CdAl2Te4 (space group No. 125); MACE-MPA-0 (machine-learned potential) (remark: without LO-TO splitting); maximum zone-center phonon frequency (no LO-TO splitting): 321 cm^-1
Pt3TeSSe4 (space group No. 156), under biaxial strain of +2% in the (0001) plane; rVV10 (remark: without LO-TO splitting); maximum zone-center phonon frequency (no LO-TO splitting): 261 cm^-1
In4Al3N6As (space group R3m); DFT-PBEsol (remark: without LO-TO splitting); maximum zone-center phonon frequency (no LO-TO splitting): 765 cm^-1
K2CaHfS4 (space group No. 10); DFT-r2SCAN (remark: without LO-TO splitting); maximum zone-center phonon frequency (no LO-TO splitting): 315 cm^-1
HfTi3Sn2C6 (space group No. 156); PET-MAD-S 1.6+D3(BJ) (machine-learned potential) (remark: without LO-TO splitting); maximum zone-center phonon frequency (no LO-TO splitting): 730 cm^-1
Ba2SeH2 (space group P-3m1); DFT-r2SCAN (remark: without LO-TO splitting); maximum zone-center phonon frequency (no LO-TO splitting): 754 cm^-1
MgCd3S4 (space group No. 215); PET-OMat-S (machine-learned potential) (remark: without LO-TO splitting); maximum zone-center phonon frequency (no LO-TO splitting): 315 cm^-1
Sc4ZrTiIn6 (space group No. 139); PET-OMat-S (machine-learned potential) (remark: without LO-TO splitting); maximum zone-center phonon frequency (no LO-TO splitting): 230 cm^-1
RbLiCl2 (space group P4/nmm), +2.4% uniaxial strain along [001], other dimensions held; DFT-r2SCAN (remark: without LO-TO splitting); maximum zone-center phonon frequency (no LO-TO splitting): 379 cm^-1
Ca2GaAl (space group R3m); HSE06+D3(BJ) (remark: doubtful: differences from other cells or methods may come from unequal k-meshes, smearings or other settings; without LO-TO splitting); maximum zone-center phonon frequency (no LO-TO splitting): 363 cm^-1
Sr2Cu2In (space group No. 71); PET-OMAD-S (machine-learned potential) (remark: without LO-TO splitting); maximum zone-center phonon frequency (no LO-TO splitting): 137 cm^-1
tetrataenite (NiFe); DFT (LDA) (remark: without LO-TO splitting); maximum zone-center phonon frequency (no LO-TO splitting): 311 cm^-1
rock-salt YN (space group Fm-3m); DFT-r2SCAN (remark: without LO-TO splitting); maximum zone-center phonon frequency (no LO-TO splitting): 200 cm^-1
Hf4AlB2Te (space group P-6m2); MACE-MPA-0 (machine-learned potential) (remark: without LO-TO splitting); maximum zone-center phonon frequency (no LO-TO splitting): 424 cm^-1
Al2S2IBr (space group No. 8), +3.6% shear deformation between [010] and [100]; PET-OMat-S+D3(BJ) (machine-learned potential) (remark: without LO-TO splitting); maximum zone-center phonon frequency (no LO-TO splitting): 481 cm^-1
Ta8AlGaGe2 (space group P422), +2.4% biaxial strain in the (001) plane, other dimensions held; PET-OMAD-S (machine-learned potential) (remark: without LO-TO splitting); maximum zone-center phonon frequency (no LO-TO splitting): 397 cm^-1
GeSn9 (space group R3m), -1.5% biaxial strain in the (0001) plane; DFT-r2SCAN (remark: without LO-TO splitting); maximum zone-center phonon frequency (no LO-TO splitting): 218 cm^-1
Pb3SnO6 (space group R-3); PBEsol0 (remark: without LO-TO splitting); maximum zone-center phonon frequency (no LO-TO splitting): 722 cm^-1
Sc2S (space group No. 164); DFT-r2SCAN (remark: without LO-TO splitting); maximum zone-center phonon frequency (no LO-TO splitting): 335 cm^-1
Hf2ZrGa3 (space group No. 65), under biaxial strain of +2.25% in the (001) plane; DFT-HSE06 (remark: without LO-TO splitting); maximum zone-center phonon frequency (no LO-TO splitting): 213 cm^-1
Zn5S2Se2Te (space group No. 160); Stillinger-Weber (force field) (remark: without LO-TO splitting); maximum zone-center phonon frequency (no LO-TO splitting): 430 cm^-1
LuIrSi3 (space group No. 107); SevenNet-0 (machine-learned potential) (remark: without LO-TO splitting); maximum zone-center phonon frequency (no LO-TO splitting): 403 cm^-1
antiperovskite Mg3NAs, under 10 GPa; DFT-PBEsol (remark: without LO-TO splitting); maximum zone-center phonon frequency (no LO-TO splitting): 651 cm^-1
InAl4SbAs4 (space group No. 160), under biaxial strain of +0.5% in the (11-20) plane; PET-OMAD-S (machine-learned potential) (remark: without LO-TO splitting); maximum zone-center phonon frequency (no LO-TO splitting): 359 cm^-1